Simulation summary

Rb2K2OBr2 (I4/mmm), (001) surface, 8.6 Å film by HISS -> ionization energy 3.84 eV
trigonal Sr3Bi2 (tristrontium dibismuthide) (P-3m1, trigonal), (11-20) slab, 11.2-Å-thick slab by PBEsol -> ionization energy 3.24 eV